Relaxed structures from a DFT study of the gas-phase abstraction Ga(C2H5)3 + CF3 → Ga(CH3CH)(C2H5)2 + CHF3

They can include metastable forms and fragments. Learned potentials proposed many of the starting structures.

The reactants' complex (7 C, 3 F, 1 Ga and 15 H atoms, doublet), relaxed in ωB97X-D3(BJ):
26
pbc="F F F"
Ga -0.507 -0.45 0.26
C 0.515 -2.092 -0.124
H -0.219 -2.919 -0.099
H 0.876 -2.056 -1.167
C 1.667 -2.384 0.843
H 1.317 -2.438 1.886
H 2.17 -3.339 0.614
H 2.44 -1.599 0.808
C -1.897 0.338 -0.895
H -2.154 1.346 -0.532
H -2.806 -0.271 -0.737
C -1.536 0.361 -2.384
H -2.359 0.747 -3.01
H -1.288 -0.646 -2.758
H -0.658 0.999 -2.582
C 1.276 1.163 -0.183
H 1.487 0.776 -1.186
H 1.864 0.734 0.637
C 0.701 2.527 -0.024
H -0.035 2.76 -0.808
H 0.233 2.663 0.963
H 1.512 3.279 -0.101
F -1.348 1.168 2.51
C -0.623 0.039 2.249
F -1.219 -0.954 2.976
F 0.593 0.248 2.845
